Computed values

We ran r2SCAN on a Zn atom (bonded to 4 O; 3.72 Å from the defect) at an O vacancy holding one H (charge -1; as H on metal; the missing O was bonded to 1 Ga and 3 Zn; nearest metals Zn at 2.0 Å, Ga at 2.2 Å, Zn at 2.5 Å, Zn at 2.5 Å and Zn at 2.7 Å) in underdense amorphous InGaZnO<sub>4</sub> of density 5.53 g/cm³ (remark: such values missed their lab check; a learned potential made the glass; it may ionize in a larger cell; metals trap two of the electrons, and in HSE06 such forms are almost never as stable as charge +1) and found that its quadrupole coupling C_Q of ⁶⁷Zn is 25.0 MHz and its field-gradient asymmetry η is 0.65.

We ran LDA on rutile TiO<sub>2</sub> with 2 Al_Ti and 1 V_O per 16-f.u. cell (lowest arrangement found, (110) film strained 50% of the way to the lattice of IrO2, space group Cm, the ideal rutile cell's axes a ≤ b) (remark: the same calculation in PBEsol on the r2SCAN+rVV10 structure missed its lab check; the rutile cell can't hold a distortion that may lower it; for one orientation of the dopants) and found that its optical permittivity along a is 6.38, its optical permittivity along b is 6.38 and its optical permittivity along c is 7.39.

We ran RPBE on r²SCAN geometries on Ru substituting for Rh at the unstable stacking fault for 1/6[11-2] slip on (111) in cubic rhodium in Fm-3m (remark: not checked against measurements) and found that its segregation energy (on the site nearest the fault plane, negative if bound) is 0.063 eV and its segregation energy (on the lowest site near the fault, negative if bound) is -0.036 eV.

We ran r2SCAN on an In atom (neighbours O at 2.10, 2.11, 2.12, 2.12 and 2.18 Å; nearest metal Zn at 2.98 Å; 4.72 Å from the defect) at an O vacancy (charge +1; the missing O was bonded to 4 Zn; nearest metals Zn at 1.8 Å, Zn at 1.9 Å, Zn at 2.0 Å, Zn at 3.0 Å and Zn at 3.3 Å) in amorphous InGaZnO_x (In/Ga/Zn molar ratio 1/1/4) (remark: not checked against measurements; a learned potential made the glass; it may ionize in a larger cell; this method's Ga and In couplings were 30 to 70% too small in two measured radicals; the isotropic part lacks core polarization; this form is never the stable one in HSE06) and found that its isotropic ¹¹⁵In hyperfine coupling is 173 MHz, its principal ¹¹⁵In hyperfine value (smallest in size) is 172 MHz, its principal ¹¹⁵In hyperfine value (middle in size) is 173 MHz and its principal ¹¹⁵In hyperfine value (largest in size) is 176 MHz.

When a shorted capacitor of wurtzite GaN (0001) between Rh(111) electrodes (8 cation planes thick, fcc Rh strained to fit the film, abrupt single-domain model, at the interface that the polarization points away from) is calculated with r²SCAN+rVV10 (remark: not checked against measurements), the distance from the film's outermost cations to the electrode's first plane is 2.64 Å, the buckling of the electrode's first plane is 0.13 Å, the Bader charge of the nearer half of the electrode is 2.45 e/nm², the mean Bader charge of the film's outermost N is -1.42 e and the greatest height of the film's N beyond its outermost cations is 0.63 Å.

When the (111) facet of orthorhombic dinickel silicide in Pnma (outer planes as cut: Ni/Si/Si/Ni2 at depths of 0.0/0.6/0.8/1.0 Å, axes: 5.0 × 3.7 × 7.0 Å) is calculated with r²SCAN+rVV10//rev-vdW-DF2 (remark: not checked against measurements), the work function is 4.8 eV. When Ni2Si (Pnma) is measured, the work function is 4.94 eV.

When the electron-attachment-induced cleavage of vapor-phase GaO<sub>2</sub> into neutral GaO and the atomic oxygen anion is calculated with ωB97M-V//ωB97X-D3(BJ) (remark: not checked against measurements), the thermochemical threshold energy at 0 K is 1.47 eV.

When wurtzite-structure AlN with 27.1% of its cation sites occupied by Sc ((0001) film at +1% biaxial strain, one quasi-random Al35Sc13N48 cell, lowest unconstrained path found for polarization reversal in 48 formula units) is calculated with HSE06 on r²SCAN+rVV10 geometries, the calculated band gap (at the transition state) is 4.0 eV.